Simulation summary

Formula; Symmetry; System; Theory; Computed band-gap energy [eV]; experiment
karrooite (magnesium dititanate); Cmcm, #63; at the r²SCAN equilibrium geometry; r2SCAN's gap plus its shift to 300 K, by r2SCAN's harmonic phonons, and in part a learned potential's expansion of a structure that it relaxed and DFT didn't; 2.67; band gap 3.6 eV (298 K)